Q: What does DFT (PBE) give for Sn2MgSSe2 (P-3m1)?
A: The shear modulus (Hill average) is 27.79 GPa, the Young's modulus (Hill average) is 71.22 GPa, the elastic constant C11 is 87.86 GPa, the elastic constant C12 is 35.08 GPa, the elastic constant C13 is 40.03 GPa and the elastic constant C33 is 82.85 GPa.

Task: estimate the DFT (PBE) result for GaFe6MgGe5 (P-6m2).
Answer: formation energy -0.17 eV per atom

Q: What does rigid-ion Morse (force field) give for SnZn4SiO8 (F-43m) (+3.6% [110]/[001] shear strain)?
A: The energy relative to the unstrained cell is 3.471 meV/atom and the shear stress is 2.956 GPa.

Q: What does DFT (PBEsol) give for HfNbIr2O8 (C2/m) (-1% uniaxial strain along [001])?
A: The volume is 11.3 Å³ per atom.

Q: What does DFT (r2SCAN) give for MgCd5S3Se3 (P3m1)?
A: The formation energy is -0.90 eV per atom.

Task: estimate the DFT (LDA) result for GaCsO2 (Fd-3m) (at 15 GPa).
Answer: theoretical band gap 3.83 eV

Task: estimate the DFT (PBEsol) result for SnPbAg2S4 (C2/m) (+1.6% axial strain in the [100] direction).
Answer: lattice constant a 12.68 Å, lattice constant b 3.847 Å, lattice constant c 6.780 Å, density 6.859 g/cm³, mean distance to the nearest neighbour 2.676 Å and shortest distance from Ag to its first shell of neighbours 2.642 Å

Q: What does DFT (PBE) give for MgInAlO4 (R3m)?
A: The hole mass (harmonic mean over directions) is 2.646 m_e, the shear modulus (Hill average) is 66.69 GPa, the Young's modulus (Hill average) is 175.3 GPa, the elastic constant C11 is 243.2 GPa and the elastic constant C12 is 121.5 GPa.

Q: What does DFT (PBE) give for PtFe3SeTe3 (P3m1)?
A: The spin polarisation near the Fermi level is -24.56 % and the largest spin moment on one atom is 1.735 μB.

Q: What does DFT (LDA) give for WTaTe4 (P-6m2) (ε_biax = -2% in the (0001) plane)?
A: The density of states within about 0.2 eV of the Fermi level is 0.640 states/eV per atom, the energy relative to the unstrained cell is 11.56 meV/atom and the mean in-plane stress, positive in tension is -3.635 GPa.

Q: What does DFT (r2SCAN) give for Bi2TiLa3O9 (Cmmm)?
A: The density is 7.480 g/cm³, the mean distance to the nearest neighbour is 2.156 Å, the lattice constant a is 6.497 Å, the lattice constant b is 17.58 Å, the lattice constant c is 3.990 Å and the mean distance from the Bi site to its 6 nearest neighbours is 2.258 Å.

Q: What does DFT (PBE) give for GaInS3 (R-3) (+1.5% axial strain in the [0001] direction)?
A: The energy relative to the unstrained cell is 1.469 meV/atom and the uniaxial stress, positive in tension is 1.519 GPa.